{"compound": "Mo(110)-(2×1)-O (θ = 1/2, 3-fold hollow sites)", "system": "surface Mo atom (bonded to H, O and 10 Mo; 1.1 Å below the adsorbate-free surface's top heavy atom) beside intact adsorbed SiH3(NiPr2), coverage 0.89 per nm²", "method": "r2SCAN on r2SCAN+rVV10 geometries", "remark": "at best metastable, as a reacted form is lower", "Q_Bader of Mo (ground state) [e]": 0.43, "Bader atomic charge q(Mo) in the core-hole final state, hole charge counted [e]": -0.01}
{"compound": "2H-MoS2", "space_group": "P63/mmc", "system": "O on S's site next to P on S's site, 2H polytype, at the measured lattice, charge -1, atom: Mo with 1 O at 2.06 Å, 4 S at 2.39 to 2.42 Å and 1 P at 2.44 Å, 2.1 Å from the defect", "method": "r2SCAN meta-GGA", "QTAIM atomic charge of Mo in the ground state [e]": 1.29, "shift in the QTAIM atomic charge of Mo from its value in the defect-free crystal [e]": 0.03}
{"compound": "Si(100)-2×1 surface saturated with H–Si–Si–NH₂ dimers, all oriented the same way within a row", "system": "Mo atom (in Cl2MoO; bonded to O and 2 Cl, and to 2 N of the surface) of reacted MoO2Cl2 (split into Cl2MoO (on N) and O (on Si)), coverage 0.85 per nm²", "method": "r2SCAN on r2SCAN+rVV10 geometries", "remark": "other products may be lower; less sure, as electrons probably drifted into a level that the hole pulls down", "Bader atomic charge q(Mo) in the core-hole final state, hole charge counted [e]": 1.78, "change in adsorbate Bader electron population from the ground state to the core-hole state (overestimates electron transfer)": 0.49}
{"compound": "tetragonal WSi₂", "space_group": "I4/mmm", "system": "molybdenum interstitial migration", "method": "r2SCAN meta-GGA", "Bader atomic charge of molybdenum in the transition-state configuration [e]": -0.81, "μ(Mo) at the transition state [μB]": 0.0, "defect relaxation volume in the saddle-point configuration [Å3]": 28.6, "minimum Mo-Si distance at the transition state [Å]": 2.11, "minimum Mo-W distance at the transition state [Å]": 2.48}
{"compound": "substitutional molybdenum on an tantalum site in a-Ir₄₅Ta₅₅", "system": "mean over sites", "method": "r2SCAN meta-GGA", "remark": "a learned potential made the glass", "QTAIM charge of Mo [e]": 0.15, "Bader volume of Mo [Å3]": 15.1, "magnetic moment of Mo [μB]": 0.0, "nearest-neighbor distance of Mo [Å]": 2.62}